DFT results

Q: What does DFT-LDA give for Ga<sub>2</sub>Al<sub>2</sub>B<sub>3</sub>P<sub>7</sub> (space group R3m) (remark: doubtful: it includes the strain energy of another functional's geometry)?
A: The formation energy per atom is -0.24 eV per atom.